Calculated properties

At the HSE06-D3//r2SCAN+rVV10 level, PH3 adsorbed on bare β-Si3N4(0001) (coverage 0.67 per nm², reacted: split into PH2 (on Si) and H (on N), 1 P-H bond opened) (remark: not checked against measurements; the surface is metastable, as it has a lower form; other products may be lower) shows a reactive adsorption energy from the gas (negative if exothermic) of -2.32 eV.
At the rev-vdW-DF2 level, CF3COOH on the bare TiN(100) surface (coverage 0.86 per nm², reacted: split into C2O2F3 (on Ti) and H (on N), 1 O-H bond opened) (remark: the same calculation in r2SCAN+rVV10 missed its lab check; other products may be lower) shows a reactive adsorption energy from the gas (negative if exothermic) of -1.80 eV.
At the HSE06-D3//r2SCAN+rVV10 level, HfCl4 adsorbed on zinc-blende ZnS(110), with one H2S for each top Zn, a third of them split into SH and H (coverage 0.82 per nm², reacted: HfSH2Cl4 (with H2S from the surface, on S and Zn)) (remark: not checked against measurements; other products may be lower) shows a reactive adsorption energy from the gas (negative if exothermic) of -1.38 eV.
At the HSE06-D3//r2SCAN+rVV10 level, Cl2 on Ge(100)-(2×1) with each dimer atom capped by a single H (coverage 0.78 per nm², reacted: split into 2 × Cl (on Ge), 1 Cl-Cl bond opened) (remark: not checked against measurements; other products may be lower) shows a reactive adsorption energy from the gas (negative if exothermic) of -3.16 eV.
At the RPBE-D3//r2SCAN+rVV10 level, adsorption structure of H2O on bare, non-hydroxylated m-ZrO2(001) (coverage 0.93 per nm², reacted: split into OH (on Zr) and H (on O), 1 O-H bond opened) (remark: the surface is metastable, as it has a lower form; other products may be lower) shows a reactive adsorption energy from the gas (negative if exothermic) of -1.94 eV.
At the optB88-vdW level, Br2 adsorbed on bare C54-TiSi2(001) (coverage 0.64 per nm², reacted: split into 2 × Br (on Ti), 1 Br-Br bond opened) (remark: not checked against measurements; the thin slab distorts; the surface is metastable, as it has a lower form) shows a reactive adsorption energy from the gas (negative if exothermic) of -5.13 eV.
According to vdW-DF2, SiMe3(NHSiMe3) adsorbed on bare cubic TaN(100), distorted (coverage 0.65 per nm², reacted: split into SiC3H10N (on Ta) and SiC3H9 (on Ta), 1 Si-N bond opened) (remark: the same calculation in r2SCAN+rVV10 missed its lab check; the thin slab distorts; the surface is metastable, as it has a lower form; other products may be lower) has a reactive adsorption energy from the gas (negative if exothermic) of -1.51 eV.
At the ωB97M-V//r2SCAN+rVV10 level, SiH2 adsorbed on amorphous SiO2 with 4.1 OH per nm² (coverage 0.69 per nm², reacted: its Si on 1 O and 1 Si, inserted into a surface bond, and in the surface 1 Si-O bond opened) (remark: the same calculation in r2SCAN+rVV10 missed its lab check; one small patch, and a learned potential made the glass; the surface is metastable, as it has a lower form; other products may be lower) shows a reactive adsorption energy from the gas (negative if exothermic) of -2.88 eV.
At the rev-vdW-DF2//r2SCAN+rVV10 level, HCOOH on Si(100)-(2×1) with each dimer atom capped by a single Cl (coverage 0.85 per nm², reacted: 1 of its O on 1 Si, its C on 1 Si, inserted into a surface bond, and in the surface 1 Si-Si bond opened) (remark: not checked against measurements; other products may be lower) shows a reactive adsorption energy from the gas (negative if exothermic) of -0.13 eV.
At the r2SCAN+rVV10 level, SiH4 on an otherwise clean Cu(100) surface (coverage 0.99 per nm², reacted: split into SiH2 (on Cu) and 2 × H (on Cu), 2 Si-H bonds opened) (remark: this method missed its lab check; other products may be lower) shows a reactive adsorption energy from the gas (negative if exothermic) of -0.91 eV.
According to vdW-DF2, trisilylamine adsorbed on bare NiAl(110) (coverage 1.08 per nm², reacted: split into Si3NH7 (on Al and Ni) and 2 × H (on Ni), 2 Si-H bonds opened) (remark: the same calculation in r2SCAN+rVV10 missed its lab check; other products may be lower) has a reactive adsorption energy from the gas (negative if exothermic) of 0.07 eV.
At the r2SCAN+rVV10 level, SiMe2(NMe2)2 adsorbed on bare monoclinic HfO2(-111) (coverage 0.76 per nm², reacted: split into SiC4H12N (on Hf and O) and C2H6N (on Hf), 1 Si-N bond opened) (remark: not checked against measurements; other products may be lower) shows a reactive adsorption energy from the gas (negative if exothermic) of -2.72 eV.
According to rev-vdW-DF2, SiH2(NMe2)2 adsorbed on bare Co(0001) (coverage 1.19 per nm², reacted: split into SiC4H13N2 (on Co) and H (on Co), 1 Si-H bond opened) (remark: the same calculation in r2SCAN+rVV10 missed its lab check; other products may be lower) has a reactive adsorption energy from the gas (negative if exothermic) of -2.68 eV.
According to ωB97M-V//r2SCAN+rVV10, the WOCl4/α-Al2O3(0001) adsorption system, bare surface (coverage 0.73 per nm², reacted: split into WOCl2 (on Al and O) and 2 × Cl (on Al), 2 W-Cl bonds opened) (remark: not checked against measurements; other products may be lower) has a reactive adsorption energy from the gas (negative if exothermic) of -3.27 eV.
According to ωB97M-V//r2SCAN+rVV10, clean Si0.5Ge0.5(100)-p(2×2) with buckled dimers and adsorbed HCl (coverage 0.82 per nm², reacted: split into Cl (on Si) and H (on Ge), 1 Cl-H bond opened) (remark: the same calculation in r2SCAN+rVV10 missed its lab check; one random arrangement of the alloy; other products may be lower) has a reactive adsorption energy from the gas (negative if exothermic) of -2.57 eV.
At the HSE06-D3//r2SCAN+rVV10 level, hexafluorobutadiene adsorbed on bare AlN(10-10) (coverage 1.08 per nm², reacted: split into 3 × F (on Al) and C4F3 (on Al and N), 3 C-F bonds opened) (remark: not checked against measurements; other products may be lower) shows a reactive adsorption energy from the gas (negative if exothermic) of -9.43 eV.
At the vdW-DF2 level, HfCp2Cl2 adsorbed on bare Ru(0001) (coverage 0.99 per nm², reacted: split into HfC10H10Cl (on Ru) and Cl (on Ru), 1 Hf-Cl bond opened) (remark: the same calculation in r2SCAN+rVV10 missed its lab check; other products may be lower) shows a reactive adsorption energy from the gas (negative if exothermic) of -0.87 eV.
According to r2SCAN+rVV10, SiMeCl3 adsorbed on bare CoSi2(111), ending in a Si-Co-Si trilayer (coverage 0.91 per nm², reacted: split into SiCH3Cl2 (on Co and Si) and Cl (on Co and Si), 1 Si-Cl bond opened) (remark: not checked against measurements; other products may be lower) has a reactive adsorption energy from the gas (negative if exothermic) of -1.40 eV.
According to r2SCAN+rVV10, Ta(NMe2)5 adsorbed on bare W(110) (coverage 0.88 per nm², reacted: split into TaC8H24N4 (on W) and C2H6N (on W), 1 Ta-N bond opened) (remark: this method missed its lab check; other products may be lower) has a reactive adsorption energy from the gas (negative if exothermic) of -3.56 eV.
According to r2SCAN+rVV10, Zr(NMe2)4 adsorbed on bare rutile TiO2(110) (coverage 0.87 per nm², reacted: split into ZrC6H18N3 (on O and Ti) and C2H6N (on Ti), 1 Zr-N bond opened) (remark: not checked against measurements; depends on the slab's thickness; other products may be lower) has a reactive adsorption energy from the gas (negative if exothermic) of -4.20 eV.
At the vdW-DF2 level, SiH2 on an otherwise clean Mo(110) surface (coverage 0.89 per nm², reacted: split into SiH (on Mo) and H (on Mo), 1 Si-H bond opened) (remark: the same calculation in r2SCAN+rVV10 missed its lab check; other products may be lower) shows a reactive adsorption energy from the gas (negative if exothermic) of -3.47 eV.
According to rev-vdW-DF2//r2SCAN+rVV10, AlMe2Cl adsorbed on bare Cu2O(111) (coverage 0.81 per nm², reacted: split into AlCH3Cl (on Cu and O) and CH3O (with O from the surface, unbound), 1 Al-C bond opened) (remark: not checked against measurements; counts from the monomer, though the vapour can be largely dimers; the surface is metastable, as it has a lower form; other products may be lower) has a reactive adsorption energy from the gas (negative if exothermic) of -3.75 eV.
According to r2SCAN+rVV10, HfI4 on an otherwise clean Ir(111) surface (coverage 0.98 per nm², reacted: split into HfI3 (on Ir) and I (on Ir), 1 Hf-I bond opened) (remark: this method missed its lab check; other products may be lower) has a reactive adsorption energy from the gas (negative if exothermic) of -4.55 eV.
At the vdW-DF2 level, Cl2 on clean NiSi(010) (Pnma setting, b the shortest axis) (coverage 0.89 per nm², reacted: split into 2 × Cl (on Si), 1 Cl-Cl bond opened) (remark: not checked against measurements; the thin slab distorts; the surface is metastable, as it has a lower form) shows a reactive adsorption energy from the gas (negative if exothermic) of -4.27 eV.